Simulation summary

compound; case; functional; remark; result
the reaction SiH4* + Cl* → SiH3* + HCl* on Si-terminated TiSi(210) (axes b < c < a); -; optB88-vdW//rev-vdW-DF2; not checked against measurements; reaction energy with each species adsorbed separately 1.27 eV
a regular Si-Si bond near the interface of SiO2 on Si(001) (model 3); 1.6 Å into the Si from interface 1, total charge 0, reaction: Si-Si + H2 → Si-H + H-Si; HSE06 hybrid DFT; "one path at one site in one model; not checked against measurements"; "ΔE_TS vs. neutral site + H2(g) 2.51 eV; energy of the final state with respect to the neutral site plus free H2 0.81 eV"
a-InGaZnO (In:Ga:Zn = 2:1:2); "In atom (bonded to 6 O; 3.77 Å from the defect) at an O vacancy holding two H (charge +2; as one H on metal and a hydroxyl; the missing O was bonded to 2 In, 1 Ga and 1 Zn; nearest metals Zn at 1.9 Å, In at 2.2 Å, Ga at 2.4 Å, In at 2.6 Å and Zn at 3.2 Å)"; r2SCAN meta-GGA; "not checked against measurements; a learned potential made the glass; without the cell's charged background, about 0.2 eV higher per unit of positive charge; with the core hole its sign may differ"; "initial-state contribution to the In 1s binding energy shift from the average over In atoms in the defect-free film 0.47 eV; In 1s binding energy shift in the initial-state approximation, relative to the same atom without the defect -0.04 eV"
3C-SiC (F-43m) with Ge on 0.926% of the C sites (4.5×10²⁰ cm⁻³); periodic array of neutral dopants, at the undoped r2SCAN lattice, no spin-orbit coupling; r2SCAN meta-GGA; not checked against measurements; "v_doped/v_undoped (conduction band velocity, supercell folding corrected, at the filling level for one electron per dopant) 1; Bloch character of the unfolded conduction band at the filling level for one electron per dopant atom 96 %; proportion of conduction-band wavefunction weight on Ge sites at E_F assuming one electron per dopant 1.0 %; pre-doping CB weight on the replaced atom at E_F for 1 e⁻ per dopant 0.3 %"
free-standing (110) slab of polar orthorhombic (Pca21) HfO2 with 8 cation layers; top and bottom surfaces each losing 1 O per 36 Å² cell and gaining 2 Cl per O lost, polar direction c; one-shot HSE06 on r²SCAN+rVV10 orbitals and geometries; "not checked against measurements; the k-mesh can miss a band edge"; electron affinity (EA) based on the bulk conduction band edge, averaged over the top and bottom surfaces 3.37 eV
Si vacancy on Si-terminated W5Si3-type W5Si3(110); unreconstructed; RPBE; "not checked against measurements; uses lower magnetic states in which it wasn't relaxed; another, rearranged cut of this plane is lower"; E_form^eff (T = 300 °C, vs. bulk crystal at exact stoichiometry) 0.22 eV
magnesium-doped tetragonal Hf0.5Zr0.5O2 (space group P42/nmc) with Mg on 3.12% of its cation sites and compensating vacancies on 1.56% of its O sites; epitaxially strained to the (001) plane of the polar phase at -1% biaxial strain, in its own lowest-energy orientation, single Zr16Hf15MgO63 SQS; r²SCAN+rVV10; -; "cell volume divided by the number of cation sites 32.88 Å³; mean of the two in-plane normal stresses (positive in tension) -3.2 GPa"
antipolar o-ZrO2 (001) film (Pbca, freestanding, 6 cation layers thick); indexed with a = 10.1 Å, b = 5.3 Å, c = 5.1 Å, clean slab biaxially strained by +1.5%; one-shot HSE06 on r²SCAN+rVV10 orbitals and geometries; not checked against measurements; "surface energy σ (mean of both faces, relative to the equally strained crystal) 1.5 J m⁻²; relative energy (unstrained monoclinic P21/c bulk taken as zero) 517.0 meV per cation; ΔE_bulk of the parent crystal at the same strain vs. the strain-free m-phase (P21/c) 82.1 meV per cation"